DFT results

r²SCAN gives a MnHfSi(101) slab (space group #62) (remark: on (101), nearest to Mn) an E_FS(H2 dissociation, adjacent fragments, r²SCAN) of -2.24 eV.
r²SCAN gives a NiYC2(111) slab (space group #38) (remark: on the YNi side of (111), next to Ni and Y) an E_FS(H2 dissociation, adjacent fragments, r²SCAN) of -0.94 eV.
r²SCAN predicts that the (110) surface of Ti3Zn3C (space group Fd-3m) (remark: on (110), next to Ti) has an E_FS(H2 dissociation, adjacent fragments, r²SCAN) of -2.28 eV.
r²SCAN gives an InCa3O(100) slab (space group #221) (remark: on the Ca2O side of (100), next to Ca and In) an E_FS(H2 dissociation, adjacent fragments, r²SCAN) of -0.75 eV.
r²SCAN gives an Ag3Mg2(110) slab (space group #139) (remark: on (110), next to Ag) an E_FS(H2 dissociation, adjacent fragments, r²SCAN) of 0.09 eV.
r²SCAN gives a CuBa2O3(001) slab (space group #71) (remark: on (001), next to Ba and O) an E_FS(H2 dissociation, adjacent fragments, r²SCAN) of 0.02 eV.
r²SCAN predicts that the (001) surface of Y2BiO2 (space group I4/mmm) (remark: on (001), next to Bi and Y) has an E_FS(H2 dissociation, adjacent fragments, r²SCAN) of -0.01 eV.
r²SCAN gives a η-Cu3Ti3O(111) slab (remark: on the Ti side of (111), next to Cu and Ti) an E_FS(H2 dissociation, adjacent fragments, r²SCAN) of -1.59 eV.
r²SCAN predicts that a ZnCuBa2(0001) slab (space group #194) (remark: on (0001), next to Ba and Zn) has an E_FS(H2 dissociation, adjacent fragments, r²SCAN) of -0.72 eV.
r²SCAN predicts that a HgCu2GeTe3S(010) slab (space group #8) (remark: on (010), next to Cu, Hg and Te) has an E_FS(H2 dissociation, adjacent fragments, r²SCAN) of 0.64 eV.
r²SCAN predicts that the (11-2) surface of Re3Ni7 (space group C2/m) (remark: on (11−2), next to Ni and Re) has an E_FS(H2 dissociation, adjacent fragments, r²SCAN) of -1.23 eV.
r²SCAN gives the (101) surface of LaNi3Ge2 (space group Imma) (remark: on (101), next to La and Ni) an E_FS(H2 dissociation, adjacent fragments, r²SCAN) of -1.19 eV.